DFT results

HfZrMo2Si2 (space group I4mm) by PET-MAD-S 1.6 (machine-learned potential) => energy of formation -0.66 eV/atom
NbVBr6 (space group I4/mmm) by DFT-PBEsol => energy of formation -0.80 eV/atom
LaLuV2O8 (space group I-4m2), +1% biaxial strain in the (001) plane by DFT-r2SCAN => volume 14.2 Å³/atom
YNi2Ge (space group R-3m) by r2SCAN-L => density of states within about 0.2 eV of the Fermi level 0.617 states/eV per atom, mean Fermi velocity 5.106 10⁵ m/s
Hf2AlC MAX phase (space group P63/mmc) by DFT-PBEsol => density of states within about 0.2 eV of the Fermi level 0.292 states/eV per atom, shear modulus (Hill average) 111.3 GPa, Young's modulus (Hill average) 265.4 GPa, elastic constant C11 304.5 GPa, elastic constant C12 68.12 GPa, elastic constant C13 70.84 GPa
K2PBr5 (space group C2) by r2SCAN+D3(BJ) => hole mass (harmonic mean over directions) 1.682 m_e
Cs3RbTe2 (space group P-4m2) by vdW-DF3-opt1 => mean electron mass 0.30 m_e
SrSnS3 (space group C2/m) by HSEsol => computed band gap 1.35 eV
InSbTe3 (space group P2_1/m), fixed BiSbTe3 cell by DFT-r2SCAN => mean distance to the nearest neighbour 2.956 Å, mean distance from the In site to its 6 nearest neighbours 3.132 Å
KRbAuBr3F (space group Pm) by DFT-HSE06 (remark: without LO-TO splitting) => top optical phonon 279 cm-1
Zr3O (space group P6_322) by DFT-HSE06 (remark: doubtful: it includes the strain energy of another functional's geometry) => energy of formation -1.46 eV/atom
Ba4N2HBr (space group R-3m), under biaxial strain of -0.75% in the (0001) plane by DFT-r2SCAN => lowest optical phonon at the zone centre (negative if imaginary) 25.54 cm⁻¹, mean electronic relative permittivity 5.442, long-wavelength refractive index (mean over directions) 2.333
TiV5Al2C4 (space group P3m1) by DFT-r2SCAN => volume 11.2 Å³/atom
ScGeSe3 (space group R-3) by HSE06+D3(BJ) => computed band gap 1.76 eV
SrTa2Pt2 (space group I4/mmm) by DFT-HSE06 => density of states within about 0.2 eV of the Fermi level 0.396 states/eV per atom
Ca4As2BrI (space group R-3m), +1.5% shear strain between [11-20] and [1-100] by DFT-r2SCAN => lowest optical phonon at the zone centre (negative if imaginary) 41.95 cm⁻¹, mean electronic relative permittivity 5.453, long-wavelength refractive index (mean over directions) 2.335
BP (space group P6_3/mmc) by r2SCAN50 => computed band gap 2.95 eV; vs lab value: BP (zinc blende, F-43m): band gap = 2.0 eV
Al5N2PAs2 (space group R3m) by DFT-PBEsol (remark: without LO-TO splitting) => top optical phonon 693 cm-1
LaCo2Sn2B (space group P4/mmm), fixed LaCo2Ga2B cell by AM05 => net moment 0.16 μB/atom
MgHfAu4Zn2 (space group P4/mmm) by GAM => density of states within about 0.2 eV of the Fermi level 0.398 states/eV per atom
D019 Fe3Ga by DFT-HSE06 (remark: doubtful) => lowest optical phonon at the zone centre (negative if imaginary) 85.58 cm⁻¹
SrCuGe (space group P6_3/mmc), under biaxial strain of -0.8% in the (11-20) plane by DFT-r2SCAN => density of states within about 0.2 eV of the Fermi level 0.747 states/eV per atom, energy relative to the unstrained cell 1.002 meV/atom, mean in-plane stress, positive in tension -0.763 GPa
In2Al3As4Bi (space group R3m) by DFT-r2SCAN => energy of formation -0.38 eV/atom
V4CoZn (space group P4/mmm) by DFT-PBEsol => lowest optical phonon at the zone centre (negative if imaginary) 80.07 cm⁻¹